Q: What does harmonic transition-state theory on rev-vdW-DF2 give for the reaction AlF2* → AlF* + F* on Al-terminated D023-ZrAl3(110) (remark: this method missed its lab check on barriers)?
A: The log10 of the forward rate constant in s⁻¹ (200 °C) is 7.2, the log10 of the forward rate constant in s⁻¹ (300 °C) is 8.3, the log10 of the forward rate constant in s⁻¹ (400 °C) is 9.0 and the log10 of the backward rate constant in s⁻¹ (300 °C, per site at unit coverages) is 10.8.

Q: What does ωB97M-V/SMD//B3LYP-D4 give for the aqueous oxidation of the Si-Si bond of SiH(OSiH3)2-SiH3 (a cluster model of silicon's native oxide) by H2O2 with F⁻ (3 further explicit waters, etchant at 1 mol/L, its parts already together, multistep oxidation) (remark: this method missed its lab check; the change with temperature is unreliable)?
A: The Gibbs energy barrier at 80 °C (largest rise from the reactants or any minimum reached first) is 84.0 kJ/mol and the log10 of the Eyring rate per bond in s⁻¹ (80 °C, 1 mol/L of preassociated etchant) is 0.4.

Q: What does PBEsol (partly with r2SCAN force constants) + T-matrix and Boltzmann transport give for Li substituting for Si (LiSi) in 3C-carborundum [F-43m] (RTA at 300 K, q = -1, S = 2/2, n_def = 1×10²⁰ cm⁻³, without phonon–carrier scattering) (remark: the same calculation in r2SCAN missed its lab check on dopants that give free carriers; the defect's scattering is probably a little low; leaves out scattering by the defect's spin or reorientation; may not be converged in the phonon mesh; rough, as its electronic state depends on the k-points; sensitive to a small gap between the defect's levels)?
A: The phonon frequency (below which 50% of the heat is carried) is 2.9 THz and the phonon mean free path (below which 50% of the heat is carried) is 890 nm.

Q: What does r2SCAN molecular dynamics give for the recoil ejection of Ni from the surface of bare NiSi(010), in the setting Pnma, whose b is the shortest axis (Ni kicked along the outward surface normal with 7.637 eV, bonded by 3 Ni-Ni and 4 Ni-Si bonds, 0.03 Å beneath the topmost atom, 1.13 nm² supercell, T = 0 K, single trajectory)?
A: The magnetic moment within the Ni's atomic spheres (at 109.9 fs) is 1.59 μB, the magnetic moment within the Ni's atomic spheres (at 141.7 fs) is 1.59 μB and the magnetic moment within the Ni's atomic spheres (at 185.42 fs) is 1.58 μB.

Q: What does HSE06 give for N on As's site next to a vacancy of As in zinc-blende GaAs [F-43m] (net spin 0 μB at charge +3 and 1 μB at charge +2) (remark: one charge is never the lowest (negative U); such barriers missed their lab check, and real ones can be far lower)?
A: The classical capture barrier from the configuration-coordinate curves (hole capture at charge +2) is 0.02 eV and the Marcus capture barrier (hole capture at charge +2) is 0.01 eV.

Q: What does rev-vdW-DF2 give for *SiHF2 → *SiHF + *F on the Si/Ti-terminated Ti5Si3(0001) facet (remark: the program warned about an electronic state; the barrier may be too low, as DFT didn't follow the whole path)?
A: The F-Si distance in the transition state (breaking bond) is 2.34 Å, the magnitude of the transition state's imaginary frequency (rigid slab) is 140 cm-1, the net Bader charge on the adsorbate in the transition state is -1.12 e and the zero-point correction to the forward barrier is -0.03 eV.

Q: What does rev-vdW-DF2 give for the TaI* → Ta* + I* step on Si-terminated TaSi2(10-12) carrying a preadsorbed silicon density of 15.7 per nm² (surface cell area 1.53 nm²) (remark: this method puts whole depositions too far uphill; the surface itself rearranges; the layer rearranges into a lower form than its reference; an adsorbed state may be short-lived; the layer is metastable)?
A: The reaction energy (each species adsorbed separately) is 0.66 eV.

Q: What does rev-vdW-DF2//r2SCAN+rVV10 give for the reaction CBr4(g) → CBr3* + Br* (dissociative adsorption; CBr3 goes to the N atom and Br to the Al atom) at two bonded surface atoms (bare Al and bare N) on clean AlN(11-20) surface (1.07 nm² supercell) (remark: not checked against measurements)?
A: The adsorption energy before reaction (negative if bound) is -1.07 eV and the reaction energy (from the separated reactants to the product) is -3.33 eV.

Task: estimate the r²SCAN result for N on P's site next to a vacancy of P in zinc-blende GaP [F-43m] (charge +3, atom: P with 4 Ga at 2.34 to 2.41 Å, 3.8 Å from the defect).
Answer: Bader charge of P (ground state) -0.79 e and change in the Bader charge of P (from the perfect crystal) 0.01 e

Q: What does r2SCAN+rVV10 give for the band of the W-O stretch of O bonded to Mo and three W (mixed with the antisymmetric W-O stretch of O bonded to Mo and three W; antisymmetric Mo-O stretch of O bonded to Mo and three W; the 3rd highest in wavenumber of 3 such; one mode per cell) at the reacting site after the step MoO2Cl* → MoO2* + Cl* (earlier: MoO2Cl2 dissociates at its bond to Cl) on bare W(110) (1.1 nm² cell) (remark: not checked against measurements; other bonds also changed, which the equation doesn't show; the product may have lower forms)?
A: The infrared intensity (per cell, field normal to the surface) is 0.0 km/mol.

Task: estimate the ωB97X-D3(BJ) result for gaseous Hf(CH3CH2O)I3.
Answer: dipole moment 3.41 D

Q: What does r2SCAN molecular dynamics give for the recoil ejection of Pt from the surface of clean (111) surface of platinum (10.52 eV recoil of the topmost Pt atom (9 Pt-Pt bonds to the surface) at 25° to the outward normal, random open azimuth, 0.80 nm² supercell, 0 K, one trajectory)?
A: The magnetic moment within the Pt's atomic spheres (at 19.34 fs) is 0.19 μB, the magnetic moment within the Pt's atomic spheres (at 37.03 fs) is 0.22 μB, the magnetic moment within the Pt's atomic spheres (at 55.63 fs) is 0.34 μB, the magnetic moment within the Pt's atomic spheres (at 75.39 fs) is 0.48 μB, the magnetic moment within the Pt's atomic spheres (at 100.47 fs) is 0.84 μB and the magnetic moment within the Pt's atomic spheres (at 128.18 fs) is 1.01 μB.

Q: What does TASK on r2SCAN geometries give for α-Ga2O3 (R-3c) with W on 3.12% of the Ga sites (1.3×10²¹ cm⁻³) (periodic array of neutral dopants, at the undoped r2SCAN lattice, site symmetry 3, no spin-orbit coupling) (remark: not checked against measurements)?
A: The theoretical mean energy of the majority-spin impurity band in the gap (above the valence band edge) is 3.83 eV, the theoretical bottom of the majority-spin impurity band in the gap (above the valence band edge) is 3.79 eV, the theoretical top of the majority-spin impurity band in the gap (above the valence band edge) is 3.90 eV, the filling of the majority-spin impurity band in the gap is 100 %, the share on W of the majority-spin impurity band in the gap is 78 % and the share on W's neighbors of the majority-spin impurity band in the gap is 13 %.

Q: What does r2SCAN ΔSCF on HSE06 geometries give for a Si atom (bonded to 1 H at 1.46 Å and 3 O at 1.62 to 1.64 Å; bonded to the added H; 2.0 Å into the amorphous SiO2 from the interface) at interstitial H (charge 0; spin moment 1 μB; 1.8 Å into the amorphous SiO2 from the interface) in a stack of Si0.5Ge0.5(001)/SiO2 heterostructure with the Si0.5Ge0.5 epitaxially strained to Si (remark: atoms' shifts narrowly missed their lab check; one small model of the interface; the alloy is an ordered stand-in; the mean of any spin-split line; the frozen core made Si's shifts 12% too large in test molecules; includes this model's interface dipole)?
A: The core-level Si 2p binding-energy shift (relative to the mean line inside the Si0.5Ge0.5 without the defect) is 3.31 eV.

Q: What does PBE0-D3(BJ)/SMD//B3LYP-D4 give for the aqueous cleavage of the Si-O bond of Si(OH)3-OSO2OH (a cluster model of SiO2 in sulfuric acid) by H2PO4⁻ (extra explicit waters: 3, etchant: 1 M, mechanism: associative) (remark: this method missed its lab check)?
A: The Gibbs energy barrier at 25 °C (largest rise from the reactants or any minimum reached first) is 31.9 kJ/mol and the log10 of the Eyring rate per bond in s⁻¹ (25 °C, 1 mol/L of etchant) is 7.2.

Task: estimate the rev-vdW-DF2 result for the band of the Si-N stretch of N bonded to two C and Si (one mode per cell) at the reacting site before the step O-H* + O-SiMe2(NMe2)* → (O)2SiMe2* + HNMe2 (earlier: SiMe2(NMe2)2 binds at O-H and loses NMe2 as HNMe2) on hydroxylated α-Al2O3(0001) surface with 15.3 bridging OH groups per nm² (cell area 1.4 nm²).
Answer: mean length of the stretching bonds 1.776 Å